A (110)-oriented surface of YPdGe (yttrium palladium germanide) (F-43m, #216) (film thickness 11.4 Å) was studied in DFT (PBE), where its average distance from each atom to its closest neighbor equals 2.676 angstrom, its vertical distance between the film's topmost and bottommost nuclei equals 9.078 angstrom and its shortest interatomic distance d_min equals 2.564 angstrom.